DFT results

At the DFT (r2SCAN) level, an O atom (bonded to 1 Ga and 3 Zn; 3.75 Å from the defect) at interstitial H (charge -1; as a hydroxyl; nearest metals Zn at 2.3 Å, Zn at 2.3 Å, Zn at 2.4 Å, Zn at 2.4 Å and Zn at 2.5 Å) in gallium zinc oxide (amorphous, 1 Ga per 5 Zn) (remark: not checked against measurements; a learned potential made the glass; it may ionize in a larger cell; metals trap two of the electrons, and in HSE06 such forms are almost never as stable as charge +1; includes a lasting rearrangement of the glass; without the cell's charged background, about 0.2 eV higher per unit of positive charge; with the core hole its sign may differ) shows an initial-state O 1s binding-energy shift (relative to its element's mean in the defect-free film) of 0.36 eV and an initial-state O 1s binding-energy shift (relative to the same atom without the defect) of -0.10 eV.

According to r²SCAN+rVV10//rev-vdW-DF2, the reaction Ru(CH2CHCHCH2)(PhEt)* → Ru(cyclo[C(CH2CH2)CHCHCHCHCH])(CH2CHCHCH2)* + H* on Ru(10-15) precovered with 1.2 PhEt per nm² (1.69 nm² cell, PhEt: ethylbenzene) (remark: the same calculation in rev-vdW-DF2 missed its lab check on clean surfaces' barriers; an adsorbate's ring lies on the surface, and has nearly left its metal; the barrier may be too high, as the path starts above the reactants' lowest state) has an activation barrier from the adsorbed reactant of 0.91 eV.

According to LAK on r²SCAN geometries, a Zn atom (bonded to 4 O; 2.74 Å from the defect) at an O vacancy holding one H (charge -1; as H on metal; the missing O was bonded to 2 In and 2 Zn; nearest metals Zn at 1.9 Å, In at 2.1 Å, In at 2.3 Å, Zn at 2.7 Å and Zn at 3.2 Å) in indium zinc oxide (amorphous, 1 In per 2 Zn) (remark: such values missed their lab check; a learned potential made the glass; it may ionize in a larger cell; metals trap two of the electrons, and in HSE06 such forms are almost never as stable as charge +1) has a quadrupole coupling C_Q of ⁶⁷Zn of 23.6 MHz.

According to HSE06 on r²SCAN geometries, an O atom (bonded to 1 In, 1 Ga and 1 Zn; 2.62 Å from the defect) at interstitial H (charge -1; as H on metal; nearest metals Ga at 1.6 Å, Zn at 2.6 Å, Ga at 2.8 Å, Zn at 2.9 Å and In at 3.0 Å) in a-InGaZnO (In:Ga:Zn = 1:2:1) (remark: such values missed their lab check; a learned potential made the glass; usually not the lowest form at this charge; includes a lasting rearrangement of the glass; the sign means little, as η is near 1) has a quadrupole coupling C_Q of ¹⁷O of 5.37 MHz.

At the PBEsol on HSE06 geometries level, the S$_{N}$-C$_{N}$ associate in wurtzite aluminum nitride (charge +1, spin 1/2, about Cs symmetry, nucleus: Al with 3 N at 1.88 to 1.90 Å and 1 C at 1.94 Å, 1.94 Å from the atom with the most spin, mean of 2 alike) (remark: the isotropic part lacks core polarization) shows an isotropic ²⁷Al hyperfine coupling a of -22.2 MHz and an axial ²⁷Al hyperfine coupling b (A∥ = a + 2b) of 0.38 MHz.

At the RPBE//rev-vdW-DF2 level, CH$_{3}$CCH on η2-CuAl(001), Al/Cu termination, axes chosen so that b < c < a (remark: the same calculation in rev-vdW-DF2 missed its lab check) shows an adsorption energy (negative if bound) of -1.35 eV and a formation energy (against CH4(g) and H2(g)) of 3.62 eV.

At the ωB97M-V//r²SCAN+rVV10 level, the reaction Zn(CH3)2(g) → ZnCH3* + CH3* (dissociative adsorption; ZnCH3 goes to the Sb atom and CH3 to the In atom) at two bonded surface atoms (bare In and bare Sb) on clean InSb(110) surface (1.80 nm² cell) (remark: r2SCAN+rVV10 missed its lab check on barriers; a lower path may exist) shows an activation barrier (from the adsorbed state) of 0.62 eV, a transition-state energy (relative to the separated reactants) of -0.17 eV, a reverse barrier of 0.82 eV and an overall barrier (largest rise from any state to a later one) of 0.62 eV.

At the PBEsol on HSE06 geometries level, the F$_{i}$-W$_{In}$ associate in InGaZnO$_{4}$ (IGZO) (#10) (Ga and Zn ordered in rows, charge +1, spin 1/2, on the In site with 6 O at a mean 2.19 Å, about Cs symmetry) (remark: sensitive to the k-mesh) shows a net spin on all the F atoms of 0.00 electrons, a net spin on all the Ga atoms of 0.01 electrons, a net spin on all the In atoms of 0.08 electrons, a net spin on all the O atoms of 0.27 electrons, a net spin on all the W atoms of 0.64 electrons and a net spin on all the Zn atoms of 0.01 electrons.